With r2SCAN, we obtain for K at the Ga position in cubic ordered Ga0.25Al0.75P (P-43m) (atomically ordered alloy) a shortest K–P bond length, q = +1 of 2.86 Å, a K dopant offset from the lattice site at q = +1 of 0.61 Å, a shortest K–P bond length, q = 0 of 2.80 Å, a K dopant offset from the lattice site at q = 0 of 0.62 Å, a shortest K–P bond length, q = -1 of 2.76 Å and a K dopant offset from the lattice site at q = -1 of 0.45 Å.
With DD-RSH-CAM, we obtain for K at the In position in tetragonal ordered In0.5Al0.5P (P-4m2) a shortest K–P bond length, q = -2 of 2.82 Å and a K dopant offset from the lattice site at q = -2 of 0.14 Å.